Computed values

HfMo2Nb2N5 in I4mm; GGA-PBE (remark: doubtful: it includes the strain energy of another functional's geometry); formation energy: -0.84 eV per atom